{"formula": "vacuum-separated HfO2 (110) slab containing 8 cation layers and constructed from the monoclinic structure (space group P21/c)", "case": "with 1 H2O taken up on each face per 38 Å² cell", "xc": "LDA on r2SCAN+rVV10 geometries", "remark": "not checked against measurements; sensitive to the arrangement of H", "abs. face-to-face vacuum-level offset [eV]": 0.00}
{"formula": "amorphous InGaZnO4 (cooled at 3 K/ps)", "case": "In atom (bonded to 6 O; 3.70 Å from the defect) at interstitial H (charge +1; as a hydroxyl; nearest metals Ga at 2.3 Å, In at 2.5 Å, In at 2.8 Å, In at 3.1 Å and Zn at 3.2 Å)", "xc": "r2SCAN", "remark": "not checked against measurements; a learned potential made the glass; without the cell's charged background, about 0.2 eV higher per unit of positive charge; with the core hole its sign may differ", "In 1s BE shift (initial state only) vs. mean In BE of the defect-free film [eV]": -0.34, "ΔEB(In 1s, initial state) with respect to the same site in the defect-free cell [eV]": 0.11}
{"formula": "gas-phase reaction P(SiMe3)3 → P(SiMe3)2 + SiMe3", "xc": "CCSD(T)//PBE0-D3(BJ)", "reaction enthalpy for bond cleavage at 298 K [kJ mol⁻¹]": 332.3}
{"formula": "surface-bound SiN(CH3)2 on silicon-terminated C54-TiSi2(111)", "xc": "RPBE//rev-vdW-DF2", "remark": "the same calculation in rev-vdW-DF2 missed its lab check", "energy of formation from CH4(g), NH3(g), SiH4(g) and H2(g) [eV]": 2.33}